Q: What does B2GP-PLYP-D3(BJ)//ωB97X-D3(BJ) give for the gas-phase dissociative ionization e⁻ + TeMe(vinyl) → Te(vinyl)⁺ + CH3 + 2 e⁻ (remark: not checked against measurements)?
A: The reaction threshold energy from thermochemistry at 0 K is 10.37 eV.

Q: What does B2GP-PLYP-D3(BJ)//ωB97X-D3(BJ) give for the gas-phase dissociative ionization e⁻ + CF2=C=CF2 → C3F3⁺ + F + 2 e⁻ (parent molecule: tetrafluoroallene) (remark: this method's mean absolute error is over its lab check's limit)?
A: The reaction threshold energy from thermochemistry at 0 K is 13.01 eV.

Q: What does B2GP-PLYP-D3(BJ)//ωB97X-D3(BJ) give for the fragmentation of an isolated Rh(CO)3(NO) molecule into Rh(CO)3⁻ and NO upon electron attachment (remark: not checked against measurements)?
A: The reaction threshold energy from thermochemistry at 0 K is -0.38 eV.

Q: What does CCSD(T)//ωB97X-D3(BJ) give for the gas-phase dissociative ionization e⁻ + RhMeCl2 → RhCl2⁺ + CH3 + 2 e⁻ (remark: not checked against measurements; a ground state's spin is unsure)?
A: The reaction threshold energy from thermochemistry at 0 K is 12.18 eV.